At the LDA level, In3AlAs2Bi2 (Fmm2) shows a volume of 30 Å³ per atom.

According to PET-OMat-S (machine-learned potential), AlMnNiW (F-43m) has a volume of 13 Å³ per atom.

According to GGA-PBEsol, Hf2Si (dihafnium silicide) (I4/mcm) has a volume of 18 Å³ per atom.

According to PET-OMat-S (machine-learned potential), Cr3Sb8W (P422) (under biaxial strain of -3.6% in the (110) plane) has a volume of 20 Å³ per atom.